DFT results

BaSiP₂ in C2/c by r2SCAN, without spin-orbit coupling, over all directions -> electron effective mass m* 0.41 m₀